Calculated properties

We ran optB88-vdW on Hf2TiSnC4 (P3m1) and found that its E_form is -0.16 eV per atom.

We ran r²SCAN on Ba2HfTaO6 (P4/mmm) and found that its E_form is -3.38 eV per atom.

We ran GGA-PBEsol on HfTi2Ag3 (P4/mmm) and found that its E_form is 0.06 eV per atom.

We ran HSE06 on Rb2BiOF5 (I4mm) and found that its E_form is -2.17 eV per atom.

When SrTiPt2Ga (I-4m2) is calculated with rSCAN (remark: doubtful: it includes the strain energy of another functional's geometry), the E_form is -0.87 eV per atom.

We ran SevenNet-0 (machine-learned potential) on In3GaP4 (Pm) and found that its E_form is -0.25 eV per atom.

When Mg2Ta2Ti (I4/mmm) is calculated with GGA-PBEsol, the E_form is 0.18 eV per atom.

We ran HSE06 on TiAlSe (P4/nmm) and found that its E_form is -0.70 eV per atom.

When MgHfAu2 (Fm-3m) is calculated with HSE06, the E_form is -0.57 eV per atom.

When AgCu3Ga2 (P3m1) is calculated with SCAN, the E_form is 0.04 eV per atom.

When Hf2Mo2C3 (I4/mmm) is calculated with GGA-PBEsol, the E_form is -0.51 eV per atom.

We ran SOGGA on ZrWSe2Te2 (P-6m2) (remark: doubtful: it includes the strain energy of another functional's geometry) and found that its E_form is -0.53 eV per atom.